r²SCAN+D3(BJ)+SOC predicts that PtCu3(100) in I4/mmm, No. 139 (d_slab = 9.3 Å) has an electron work function of 4.85 eV. PET-OMat-S+D3(BJ) (machine-learned potential) predicts that Te substituting for Sb in Ga3PAsSb in P21 (1 in 8) has a substitution energy of -0.22 eV. PET-MAD-S 1.6 (machine-learned potential) gives V3Rh2 in I4/mmm, No. 139 a Hill shear modulus of 70.20 GPa, a polycrystalline Young's modulus (Hill) of 187.5 GPa, a c11 of 271.0 GPa, a c12 of 145.7 GPa, a c13 of 152.6 GPa and a c33 of 267.1 GPa. DFT-HSE06 gives BaIrPdO6(11-20) in P312, No. 149 (d_slab = 7.8 Å) a magnetization M of 0.04 Bohr magnetons per atom. As measured, CsBr (Pm-3m) has an ionisation energy of 7.29 eV (photoelectric threshold). DFT-r2SCAN predicts that CsBr(11-20) in P6_3/mmc, No. 194 (d_slab = 12.4 Å) has an ionization energy of 5.29 eV. DFT-r2SCAN gives Ir2NiO6(001) in P4_2/mnm, No. 136 (d_slab = 4.6 Å) (remark: doubtful) an electron work function of 5.28 eV. mTASK gives Ta2RuNiSn2 in I-42d, No. 122 a computed maximum bandgap in the neighbourhood of the Fermi energy of 0.542 eV and a computed HOMO-LUMO gap of 0.542 eV. DFT-PBEsol gives V_Cu^× (next to 3 Al and 9 Cu) in NiCu2Al in Cm, No. 8 (supercell size: 36 atoms, reference: pure elements) an E_f of 1.27 eV. DFT-HSE06 predicts that Ti2Fe3Sb2(11-20) in R3m, No. 160 (d_slab = 8.3 Å) (remark: doubtful: it includes the strain energy of another functional's geometry) has a surface energy σ of 2.10 J m-2. BEEF-vdW predicts that V_Sr^× in SrIrSi in P4/nmm, No. 129 (supercell size: 24 atoms, reference: pure elements) has an E_f of 2.33 eV. DFT-r2SCAN gives C_N^× (site 1 of 3) in Ta4WC2N3 in Cm, No. 8 (supercell size: 30 atoms) a density of states within about 0.4 eV of the Fermi energy of 0.359 states/eV per atom. DFT-PBEsol predicts that V_Fe^× (site 2 of 2) in MnFe6Ga6 in Immm, No. 71 (supercell size: 26 atoms) has a density of states within about 0.4 eV of the Fermi energy of 0.593 states/eV per atom, an electron spin polarization in an energy window around E_F of -25.88 %, a net spin magnetic moment per cell of 26.79 μ_B and a maximum spin magnetic moment on a single atom of 3.578 μ_B. rVV10 gives Ta4W(100) in I4/m, No. 87 (d_slab = 10.9 Å) an electron work function of 4.29 eV. DFT (LDA) gives NpCu2Ge2(100) in I4/mmm, No. 139 (d_slab = 4.0 Å) a density of states within about 0.2 eV of the Fermi energy of 2.331 states/eV per atom, an electron spin polarization in an energy window around E_F of 87.18 % and a maximum spin magnetic moment on a single atom of 3.700 μ_B. HSE12 predicts that an ultrathin sheet of Ti3VTe8 in R-3m, No. 166 (1L) has a density of states within about 0.2 eV of the Fermi energy of 0.146 states/eV per atom, an electron spin polarization in an energy window around E_F of 17.12 % and a maximum spin magnetic moment on a single atom of 2.019 μ_B. DFT (LDA) predicts that HfIrCoAl in F-43m, No. 216 has a magnetization M of 0.16 Bohr magnetons per atom. DFT-PBEsol predicts that CoPtCu in P4mm, No. 99 has a magnetization M of 0.62 Bohr magnetons per atom. DFT-HSE06 predicts that Mg_Bi in LuBi2O4At in P4/mmm, No. 123 (on 1 of 8 sublattice sites) (remark: doubtful) has a net spin magnetic moment per cell of 0.000 μ_B and a maximum spin magnetic moment on a single atom of 0.000 μ_B. DFT-HSE06 gives IrSb2 in P2_1/c, No. 14 (remark: doubtful: it includes the strain energy of another functional's geometry) a heat of formation of -0.57 eV/atom. MN12-SX predicts that Pt6Pd2Cu in P-6m2, No. 187 has a density of states within about 0.4 eV of the Fermi energy of 0.695 states/eV per atom. DFT-r2SCAN gives TaW2MoN4 in P-6m2, No. 187 a lattice parameter a of 2.860 Å, a length of lattice vector c of 11.54 Å, a ρ of 14.23 g/cm³, an average nearest-neighbor distance of 2.181 Å and a minimum distance between any two atoms of 2.157 Å. DFT-r2SCAN predicts that V_Ga^× (10-fold site) in BaCo2Ga9 in P6/mmm, No. 191 (supercell size: 24 atoms, reference: pure elements) has an E_f of 1.31 eV. DFT-HSE06 gives ordered MgSe0.5Te0.5 in P3m1, No. 156 a lattice parameter a of 4.399 Å, a length of lattice vector c of 7.138 Å, a ρ of 3.543 g/cm³, an average nearest-neighbor distance of 2.635 Å and a minimum distance between any two atoms of 2.577 Å. HISS gives Sc2S2Te(010) in Immm, No. 71 (d_slab = 5.1 Å) a computed min. direct gap of 3.182 eV. DFT-PBEsol predicts that a (100) film of Sr2NiO3Cl (about 8 Å thick, with V for the outermost Ni) has a magnetization M of 0.21 Bohr magnetons per atom. MS-PBEl gives Sc4InC2S in P-6m2 a density of states within about 0.4 eV of the Fermi energy of 0.283 states/eV per atom. HSEsol+SOC predicts that Ag8SbAs2 in C2/m has a density of states within about 0.4 eV of the Fermi energy of 0.188 states/eV per atom. DFT-PBEsol predicts that TiNi4Au in F-43m, No. 216 has a density of states within about 0.4 eV of the Fermi energy of 0.777 states/eV per atom. r²SCAN+rVV10 gives Hf2NiC(110) in Cmcm, No. 63 (d_slab = 9.8 Å) (remark: doubtful: it includes the strain energy of another functional's geometry) a surface energy σ of 2.99 J m-2. DFT-r2SCAN predicts that Zr_Hf (6-fold site) in Hf5IrGa2 in Fmmm, No. 69 (on 1 of 20 sublattice sites) has a lattice parameter a of 9.735 Å, a b-axis length of 9.752 Å, a length of lattice vector c of 12.98 Å, an average distance from the dopant site to its 6 nearest neighbors of 2.878 Å and a change in cell volume per atom of 0.199 %. DFT-r2SCAN predicts that Te_Se in shandite-type Ni3In2Se2 (on 1 of 8 sublattice sites) has a substitution energy of 0.87 eV. MACE-MPA-0 (machine-learned potential) gives Ge_i^× in La2Au3Al4Ge in P-4m2, No. 115 (supercell size: 30 atoms, reference: pure elements) an E_f of 2.07 eV.